First-principles data

HSE06+D3 gives CdAgSCl (space group P-4m2) a volume of 24 Å³ per atom. r²SCAN predicts that AlTi2N3 (space group P4/nmm) has a volume of 9 Å³ per atom.